crystal	case	theory	remark	adsorption energy prior to reaction (negative values indicate binding) [eV]
α-cristobalite SiO2(101) with 4.9 single silanols per nm²	reaction O-GaEt2* + N2H4 → O-GaEt(NHNH2)* + C2H6 (co-reactant's ligand exchange; following O-H* + GaEt3 → O-GaEt2* + C2H6; the grafted Ga is bonded to one O and one OH of the surface), 1.63 nm² cell	rev-vdW-DF2//r2SCAN+rVV10	not checked against measurements; includes a rearrangement of the surface	-1.08